DFT results

With PET-OMAD-S (machine-learned potential), we obtain for neutral Al on the Cu site (Al_Cu) in Pt₂CuAl (P4/mmm, #123) (32-atom cell, from the pure elements) an energy of formation of -1.46 eV.
Calculations on a (11-20) film of YB2 (about 10 Å thick) with r²SCAN yield a work function φ of 3.02 eV.
Calculations on CdGeS₂ (Pm, #6) with GGA-PBEsol yield a formation energy referenced to the R3m phases of GeS and CdS of -6.392 meV per atom.
Calculations on the neutral N vacancy (V_N) (site 1 of 4) in Ga₂NAs (Cm, #8) (32-atom cell) with GGA-PBE yield a density of electronic states g(E) within roughly 0.4 eV on either side of the Fermi level of 0.128 states/eV per atom.